Cd2InP (Cmcm) was studied in revPBE, where its electronic density of states near the Fermi level (within about 0.2 eV) equals 0.240 states/eV per atom.